{"compound": "β-Si3N4(0001) surface with 6.0 NH2 and 6.0 NH groups per nm²", "system": "surface N atom (bonded to 2 H and Si, and to Hf of the adsorbate; 0.1 Å above the adsorbate-free surface's top heavy atom) beside the adsorbed product of the step N-Hf(NEtMe)3* + NH3 → N-Hf(NH2)(NEtMe)2* + HNEtMe (earlier: Hf(NEtMe)4 binds at N-H and loses NEtMe as HNEtMe), at a coverage of 0.67/nm²", "method": "r²SCAN+rVV10", "remark": "the product may have lower forms", "shortest N-H bond distance [Å]": 1.01, "longest N-H bond distance [Å]": 1.02, "N–Si bond length [Å]": 1.76, "bond length between surface N and adsorbate Hf [Å]": 2.57}
{"compound": "α-cristobalite SiO2(101) surface with 4.9 single silanol groups per nm²", "system": "N atom (in Cl2H2MoNO; bonded to 2 H and Mo; donating an H bond to O) of the adsorbed product of the step O-MoOCl3* + NH3 → O-MoOCl2(NH2)* + HCl (earlier: MoOCl4 binds at O-H and loses Cl as HCl), at a coverage of 0.61/nm²", "method": "r²SCAN+rVV10", "remark": "the product may have lower forms", "shortest N-H bond distance [Å]": 1.01, "longest N-H bond distance [Å]": 1.03, "N–Mo bond length [Å]": 1.90, "H···O hydrogen-bond length (as donor) [Å]": 1.87, "Δz above the uppermost heavy atom of the adsorbate-free surface [Å]": 1.4}